DFT results

Compound	System	Method	Remark	Result
Si44N62H26 supercell representing amorphous SiN:H with 20 at% H	reaction Si-H + HBr → Si-Br + H2 of one molecule with one Si-H bond, at one 1.48 Å bond picked for a low product, with the attacked Si bonded to 1 H and 3 N, and the leaving H to 1 Si, with the molecule beside it, before it reacts	r2SCAN+rVV10	the glass is a bond-switching model	Bader charge on the attacked Si atom 2.96 e; partial charge (Bader) on the leaving H -0.66 e; AIM charge on the bromine atom from the reactant molecule -0.28 e; transferred-H Bader charge 0.23 e
Al,F-codoped polar orthorhombic HfO2 (Pca2₁) with Al on 12.5% of cation sites and F on 6.25% of anion sites	zero stress, single Hf28Al4O60F4 SQS, single domain, axis 1 ∥ long axis, axis 3 ∥ P (fluorite reference)	hybrid DFT (HSE06)	not checked against measurements; a more distorted form of the stress-free polar phase is lower	stiffness coefficient C44 82 GPa; stiffness coefficient C55 35 GPa; stiffness coefficient C66 94 GPa